## rutile germanium dioxide (P4₂/mnm, no. 136), cobalt interstitial migration, path: the lowest for long-range travel along one line, charge +3
DFT-r2SCAN results
remark: a change of spin could lower the barrier; a rival form or path lies close; not checked against measurements
migration volume (positive if pressure raises the barrier): -1.2 Å^3
slope of migration energy vs. tensile biaxial strain in the (001) plane: 371 meV/%
min. dE_m/dε over orientations (uniaxial stress ∥ [100], tensile ε > 0): 90 meV/%
largest (most positive) strain coefficient of the migration energy among orientations, under uniaxial tension along [100]: 107 meV/%